Simulation summary

According to r2SCAN meta-GGA, Sn3Ag2Ba (P6/mmm) has a V/N of 27.0 A^3/atom.
According to WC, PbCuPt2O6 (Cmmm) (remark: doubtful: it includes the strain energy of another functional's geometry) has a formation energy from the elements of -0.66 eV/atom.
At the r2SCAN meta-GGA level, Co3FeGe (Cmcm) shows a formation energy from the elements of -0.15 eV/atom.
According to HSE06 hybrid DFT, ordered Mg0.25Cd0.25Hg0.5S (P3m1) has a formation energy from the elements of -0.68 eV/atom.
According to HSE06 hybrid DFT, Pb5GeO8 (P-1) (on the lattice of SnPb5O8) has an energy at which optical absorption first reaches 10 per micrometre of 3.524 eV, a reflectivity R(λ = 589 nm) of 16.54 %, a real part of the complex refractive index at 589 nm of 2.371, an absorption index k at 589 nm of 0.000, a real part of the complex refractive index at 193 nm of 2.002 and an absorption index k at 193 nm of 1.449.
According to GGA-PBEsol, Mn4WHf (F-43m) (lattice parameters set to TiWMn4 values) has an electronic DOS in a window of about ±0.2 eV centered on the Fermi energy of 1.496 states/eV per atom.
According to MACE-MPA-0 (machine-learned potential), ordered Mg0.25Hg0.5Zn0.25Te (I-4) has a Hill shear modulus of 15.11 GPa, a VRH Young's modulus of 39.88 GPa, an elastic tensor component C11 of 48.96 GPa, an elastic tensor component C12 of 30.19 GPa, an elastic tensor component C13 of 30.94 GPa and an elastic tensor component C33 of 49.19 GPa.
According to GGA-PBEsol, NiPt2RuMo4 (Amm2) has an electronic DOS in a window of about ±0.2 eV centered on the Fermi energy of 0.980 states/eV per atom.
At the PBE+U level, Cr7BiO12 (C2/m) shows a formation energy from the elements of -2.11 eV/atom.
At the r2SCAN-L level, Co2PtSc (P4/mmm) shows a formation energy from the elements of -0.46 eV/atom.
According to GGA-PBEsol, WCu3 (Fm-3m) has a V/N of 12.5 A^3/atom.
According to GW (G₀W₀@HSE06), cubic cesium silver antimony chloride has a calculated E_gap of 2.75 eV.
At the r2SCAN meta-GGA level, Pd6MnTi (P4/mmm) shows a formation energy from the elements of -0.54 eV/atom.
At the HISS level, KHCl2 (R-3m) shows a calculated E_gap of 7.18 eV.
According to rMS-RPBEl, Ga3Ag4MgCa2 (P-4m2) has an electronic DOS in a window of about ±0.2 eV centered on the Fermi energy of 0.448 states/eV per atom.
According to mBJ, AgYBa2O4 (P4/mmm) has a CBM effective mass of 1.29 m_e.
According to GGA-PBEsol, Cd3STe2 (Imm2) (under biaxial strain of -3% in the (001) plane) has a V/N of 29.9 A^3/atom.
At the GGA-PBEsol level, AlCoRuTa (Pmmm) shows an electronic DOS in a window of about ±0.2 eV centered on the Fermi energy of 0.637 states/eV per atom, an avg. Fermi velocity vF of 3.244 10⁵ m/s, an electron spin polarization in an energy window around EF of 36.52 %, a highest spin moment of any atom of 0.563 Bohr magnetons, an E_MCA (positive: easy axis, negative: easy plane) of 0.044 meV atom⁻¹ and a K_MCA (> 0 for an easy axis) of 0.520 MJ/m³.
According to HSE06 hybrid DFT, Nb2La2O7 (C2/m) (lattice parameters set to La2Ti2O7 values) (remark: doubtful: a missing or small moment may come from starting with too little spin, or none) has a calculated E_gap of 0.42 eV.
At the optB86b-vdW level, NiZrSi2 (Cmcm) shows an electronic DOS in a window of about ±0.2 eV centered on the Fermi energy of 0.213 states/eV per atom.
According to HSE12s, RuCaSr2O6 (I4/m) (-2.4% biaxial strain in (001), no Poisson relaxation) (remark: doubtful) has a calculated E_gap of 0.92 eV.
At the MACE-MPA-0 (machine-learned potential) level, Au7Ag2In2 (C2/m) (+0.5% uniaxial strain along [001]) shows a V/N of 20.0 A^3/atom.
At the GW (G₀W₀@HSE06) level, MgZnSe2 (R3m) shows a calculated E_gap of 3.37 eV.
At the SevenNet-0 (machine-learned potential) level, Ni2Pt5Co2Pd (P2/m) shows a formation energy from the elements of -0.07 eV/atom.